Calculated properties

Task: estimate the r2SCAN result for the N interstitial in ZnO (in its lowest form at each charge) (remark: not checked against measurements).
Answer: E(+/0) - E_VBM 1.11 eV, pressure dependence of the (+1/0) level above EV, d(ET − EV)/dP -20 meV/GPa and pressure coefficient of the energy separation from the (+1/0) level up to the CBM 30 meV/GPa

Task: estimate the HSE06 result for the C interstitial in Si (charge -1, spin 1/2, about Cs symmetry, nucleus: C with 3 Si at 1.76 to 1.81 Å, part of the defect, 1.76 Å from the atom with the most spin) (remark: rough, as it's sensitive to the k-mesh).
Answer: isotropic HFCC for ¹³C 4.78 MHz and dipolar part of the ¹³C hyperfine interaction, (A∥ − A_iso)/2 2.00 MHz

Q: What does RPBE//rev-vdW-DF2 give for the reaction cyclo[CH(SiI2)CHCHCHCH]* → (Cp)* + SiI2* on Si-terminated NbSi2(10-12) (remark: not checked against measurements; a bond is so stretched that an adsorbate may be little more than its pieces; the surface itself rearranges)?
A: The ΔE_rxn (species adsorbed separately) is -0.10 eV.

Q: What does PBEsol give for the band of the Si-C stretch of CH3 bonded to Si (mixed with the motion of the slab's own bonds; one mode per cell) at the reacting site after the step O-H* + SiMe3Cl → O-SiMe3* + HCl on amorphous SiO2 with 4.1 OH per nm² (1.5 nm² cell) (remark: one small patch, and a learned potential made the glass; the product may have lower forms)?
A: The average length of the bonds undergoing the stretching vibration is 1.861 Å.

Q: What does r2SCAN with HSE06 band edges give for a Br atom occupying a C lattice site in 3C-SiC (F4̄3m, cubic) (in the growth that favours it most, with chemical potentials relative to the elements of -1.15 eV for Br and -0.59 eV for C) (remark: not converged with the cell's size; an unsure finite-size correction; not checked against measurements)?
A: The formation energy in the +3 charge state with the Fermi level at the valence band maximum is 2.13 eV and the formation energy with the Fermi level at midgap is 5.47 eV.

Task: estimate the scalar-relativistic r2SCAN result for an isolated pair of neutral Cd and Sn atoms (lowest electronic state found, positive if the Sn end is positive).
Answer: dipole at 2.4 Å internuclear separation -1.86 D and dipole at 2.6 Å internuclear separation -2.01 D

Task: estimate the LDA result for B-substituted wurtzite Al₀.₆₇Sc₀.₃₃N (8.33% cation-site substitution) ((0001) film at +1% biaxial strain, one quasi-random Al28Sc16B4N48 cell) (remark: not checked against measurements).
Answer: unit-cell parameter a 3.261 Å and c lattice parameter 4.761 Å

Q: What does r2SCAN give for Cl on O's site in amorphous InGaZnO4 (cooled at 3 K/ps) (at an O site originally bonded to Ga at 1.87 Å, Zn at 2.06 Å, In at 2.12 Å, Fermi level at the conduction band minimum, against ½Cl2 and ½O2) (remark: a learned potential made the glass; not checked against measurements; one site in one model)?
A: The formation energy in charge state +1 is 0.81 eV.

Q: What does RPBE//rev-vdW-DF2 give for splitting of CH₃CH(CH₃)NCHCO* into co-products CH₃CH(CH₃)NCH* and CO* on the (111) face of nickel (remark: not checked against measurements)?
A: The ΔE_rxn (species adsorbed separately) is -1.04 eV.

Q: What does PBEsol give for Pt_2 on TiN(111) whose next N layer is fully replaced by NH (unreacted with the surface) (remark: the same calculation in r2SCAN+rVV10 missed its lab check; rests on an intact structure that is metastable against reacting with the surface; an idealized termination)?
A: The energy of the heaped or upright form less the flat-lying form is -0.71 eV.

Task: estimate the r2SCAN+rVV10 result for brookite TiO2 with 2 Ba for Ti and 2 O vacancies in 8 formula units (lowest arrangement found, stress-free, space group Pc) (remark: not checked against measurements; the brookite cell is probably only metastable; the brookite cell is partly reconstructed; the brookite cell's phonons weren't tested).
Answer: shortest crystallographic axis length 5.603 Å, median of the lattice constants a, b and c 5.740 Å, largest lattice constant 10.072 Å, volume per f.u. 40.35 Å^3 and Δr_max from ideal atomic positions 1.26 Å

Task: estimate the r2SCAN+rVV10 result for Mg single atom + V_S(top) + V_S(bottom), nearest pair, in free-standing 1T-SnS₂ monolayer (at its deepest site).
Answer: atom–sheet distance, measured from the sheet's mid-plane 0.04 Å, Bader charge on the Mg atom 1.68 e, Hirshfeld-partitioned spin magnetization on Mg 0.00 μ_B, spin moment of the whole cell (N↑ − N↓) 0 μ_B and shortest Mg-S distance 2.47 Å